{"compound": "CaAuBi", "space_group": "F-43m", "system": "(110) surface, ending in half a plane of CaAuBi over CaAuBi", "method": "r2SCAN+rVV10", "shift of the outer Ca atoms toward the vacuum, relative to the slab midplane [Å]": -0.53, "shift of the outer Au atoms toward the vacuum, relative to the slab midplane [Å]": 0.04, "shift of the outer Bi atoms toward the vacuum, relative to the slab midplane [Å]": 0.38}
{"compound": "NpSi", "space_group": "Cmcm", "system": "(001) surface, ending in Si over 2 Np", "method": "DFT (r2SCAN)", "shift of the outer Si atoms toward the vacuum, relative to the slab midplane [Å]": -0.85}
{"compound": "(001) Cu2MgSnTe4 surface", "space_group": "P-42m", "system": "a half layer of Cu termination above 2 Te", "method": "r2SCAN+rVV10", "shift of the outer Cu atoms toward the vacuum, relative to the slab midplane [Å]": -1.35}
{"compound": "(112) scheelite calcium wolframate surface", "system": "O termination above O", "method": "DFT (r2SCAN)", "shift of the outer O atoms toward the vacuum, relative to the slab midplane [Å]": -0.04}
{"compound": "(10-10) La6PtSn2 surface", "space_group": "P-62m", "system": "La termination above Sn and La", "method": "DFT (r2SCAN)", "shift of the outer La atoms toward the vacuum, relative to the slab midplane [Å]": -0.04}
{"compound": "(101) tetragonal gadolinium orthoniobate surface", "system": "GdO termination above O", "method": "DFT (r2SCAN)", "shift of the outer Gd atoms toward the vacuum, relative to the slab midplane [Å]": -0.27, "shift of the outer O atoms toward the vacuum, relative to the slab midplane [Å]": 0.10}
{"compound": "(11-1) Cu3TiO4 surface", "space_group": "P2/m", "system": "O termination above O and Cu3Ti", "method": "r2SCAN+U", "shift of the outer O atoms toward the vacuum, relative to the slab midplane [Å]": -0.16}
{"compound": "(001) Ge(SeO3)2 surface", "space_group": "P21/c", "system": "O termination above Se", "method": "DFT (r2SCAN)", "shift of the outer O atoms toward the vacuum, relative to the slab midplane [Å]": 0.09}
{"compound": "(101) Zr2Te surface", "space_group": "Pnma", "system": "Zr termination above Zr and 2 Te", "method": "DFT (r2SCAN)", "shift of the outer Zr atoms toward the vacuum, relative to the slab midplane [Å]": -0.35}
{"compound": "(103) SrLa2Ta2N6 surface", "space_group": "I4/mmm", "system": "N termination above La and N", "method": "DFT (r2SCAN)", "shift of the outer N atoms toward the vacuum, relative to the slab midplane [Å]": -0.44}
{"compound": "(001) RuPS surface", "space_group": "P21/c", "system": "P termination above S", "method": "DFT (r2SCAN)", "shift of the outer P atoms toward the vacuum, relative to the slab midplane [Å]": -0.33}
{"compound": "(10-11) In2(CN2)3 surface", "space_group": "R-3c", "system": "CN2 termination above InN", "method": "DFT (r2SCAN)", "shift of the outer C atoms toward the vacuum, relative to the slab midplane [Å]": 0.01}